Calculated properties

PBEsol predicts that a phosphorus dopant on an oxygen site (P_O) (4-fold site) in orthorhombic Sr2SnO4 (Cmce, #64) (substitution level 1/16) (remark: doubtful) has a cell spin magnetic moment of 0.333 Bohr magnetons and a maximum site-projected spin moment of 0.133 Bohr magnetons.
r2SCAN+D3(BJ)-ATM predicts that an antimony dopant on a sulfur site (Sb_S) (next to 2 In and 1 Sc) in monoclinic ScInS3 (Cc, #9) (substitution level 1/18) has a cell spin magnetic moment of 1 Bohr magnetons and a maximum site-projected spin moment of 0.349 Bohr magnetons.
TM gives a neutral C interstitial in Ba3Rh2BiO9 (P-3m1) (30-atom cell) a cell spin magnetic moment of 2 Bohr magnetons and a maximum site-projected spin moment of 0.643 Bohr magnetons.
r2SCAN+D3(BJ)-ATM gives a neutral hydrogen interstitial (H_i) in trigonal Rb2KRhCl6 (P-3m1, #164) (30 atoms/cell) a cell spin magnetic moment of 1 Bohr magnetons and a maximum site-projected spin moment of 0.749 Bohr magnetons.
PBEsol predicts that a sodium dopant on a barium site (Na_Ba) (9-fold site) in tetragonal Ba4Zr3O10 (I4/mmm, #139) (substitution level 1/8) (remark: doubtful: the moment doesn't fit the electron count, so bands are partly filled on this k-mesh) has a cell spin magnetic moment of 0.663 Bohr magnetons and a maximum site-projected spin moment of 0.060 Bohr magnetons.
PBEsol+U predicts that a zinc dopant on a tantalum site (Zn_Ta) in ferroelectric LiTaO3 (R3c, #161) (substitution level 1/8) has a cell spin magnetic moment of 3 Bohr magnetons and a maximum site-projected spin moment of 0.626 Bohr magnetons.
r2SCAN gives P substituting for O (site 1 of 4) in La2TaNbO8 (P2) (12.5% P) a cell spin magnetic moment of 1 Bohr magnetons and a maximum site-projected spin moment of 0.302 Bohr magnetons.
PBEsol gives Zn substituting for Ga in H3GaNF3 (C2) (1 in 6) (remark: doubtful: it relaxed to a cell whose proportions differ from the given one's by over 8%) a cell spin magnetic moment of 1 Bohr magnetons and a maximum site-projected spin moment of 0.210 Bohr magnetons.
optB88-vdW gives the neutral tungsten vacancy (V_W) in tetragonal FeWO4Cl (P4/nmm, #129) (28 atoms/cell) (remark: not the ground state) a cell spin magnetic moment of 14 Bohr magnetons and a maximum site-projected spin moment of 2.513 Bohr magnetons.
r2SCAN predicts that a tin dopant on an yttrium site (Sn_Y) in y-Y2Si2O7 (substitution level 1/8) has a cell spin magnetic moment of 1 Bohr magnetons and a maximum site-projected spin moment of 0.216 Bohr magnetons.
r2SCAN gives the neutral oxygen vacancy (Vac_O) (4-fold site) in monoclinic Mg2V2O7 (C2/m, #12) (33 atoms/cell) a cell spin magnetic moment of 2 Bohr magnetons and a maximum site-projected spin moment of 0.628 Bohr magnetons.
PBEsol gives a cadmium dopant on a vanadium site (Cd_V) in tetragonal LaVO4 (substitution level 1/6) (remark: doubtful) a cell spin magnetic moment of 2.996 Bohr magnetons and a maximum site-projected spin moment of 0.474 Bohr magnetons.
PBEsol predicts that a neutral iodine self-interstitial (I_i) in trigonal TlMnAsI6 (P312, #149) (27 atoms/cell) has a cell spin magnetic moment of 14 Bohr magnetons and a maximum site-projected spin moment of 4.398 Bohr magnetons.
LDA predicts that a substitutional aluminum atom (Al_C) (site 1 of 2) in graphite (C) (P63/mmc, #194) (substitution level 1/48) (remark: doubtful) has a cell spin magnetic moment of 0.004 Bohr magnetons and a maximum site-projected spin moment of 0.000 Bohr magnetons.
SOGGA predicts that a neutral I vacancy (next to 1 K, 3 Rb and 2 Tl) in Rb2KTlI4 (P2/m) (32-atom cell) has a cell spin magnetic moment of 1.004 Bohr magnetons and a maximum site-projected spin moment of 0.078 Bohr magnetons.
LDA gives a bismuth dopant on a tellurium site (Bi_Te) (site 4 of 4) in trigonal ordered Hg0.125Zn0.875S0.5Te0.5 (P3m1, #156) (substitution level 1/12) (remark: doubtful) a cell spin magnetic moment of 0.001 Bohr magnetons and a maximum site-projected spin moment of 0.000 Bohr magnetons.